DFT results

Q: What does HSE06 on r²SCAN geometries give for an In atom (neighbours O at 2.02, 2.03, 2.09 and 2.11 Å; nearest metal Zn at 2.97 Å; 2.18 Å from the defect) at an O vacancy (charge +2; the missing O was bonded to 2 In and 1 Zn; nearest metals In at 2.2 Å, Zn at 2.3 Å, In at 2.4 Å, Ga at 3.2 Å and In at 3.5 Å) in amorphous InGaZnO4 of low density (4.75 g/cm³) (remark: such values missed their lab check, which had only other elements; a learned potential made the glass; includes a lasting rearrangement of the glass)?
A: The quadrupole coupling constant C_Q of ¹¹⁵In is 343 MHz and the quadrupolar asymmetry is 0.55.